{"formula": "interstitial Cl near the interface of amorphous Al2O3 on amorphous InGa3Zn2O8", "case": "1.3 Å into the amorphous InGa3Zn2O8 from interface 2, bonded to 1 Ga + 1 In + 1 Zn at charge +1, bonded to 1 Ga + 1 Zn at charge -1", "xc": "TASK", "remark": "one site in one model; the glass itself may hold the carrier; includes a wider rearrangement of the stack; involves a charge at which the stack's own anions bond to each other; the defect moves or rebonds away from this site; not converged with the cell's size; the same calculation in HSE06 missed its lab check", "(+1/-1) charge transition level above the VBM of amorphous InGa3Zn2O8 [eV]": 0.47}
{"formula": "interstitial O near the a-HfO2/a-InGa3Zn2O8 interface", "case": "0.7 Å from interface 1 in a-HfO2, bonded to 1 O for q = +2 and to 2 Hf + 2 Zn for q = -2", "xc": "TASK", "remark": "one site in one model; the glass itself may hold the carrier; not converged with the cell's size; its depth differs with its charge; the same calculation in HSE06 missed its lab check", "(+2/+1) charge transition level above the VBM of amorphous InGa3Zn2O8 [eV]": 0.67}